First-principles data

Calculations on interstitial O in amorphous In-Ga-Zn oxide (In:Ga:Zn = 3:2:1) (at a site where it rests at charge 0 as a peroxide ion, with O bonded to In at 2.13 Å, In at 2.27 Å, and O bonded to In at 2.23 Å, In at 2.25 Å, In at 2.34 Å, Fermi level at the conduction band minimum, against ½O2) with r²SCAN (remark: a learned potential made the glass; not checked against measurements, and a related check on crystals missed; a single hole may be bound too weakly; one site in one model) yield a defect formation energy E^f[X^q] for q = -1 of 0.24 eV.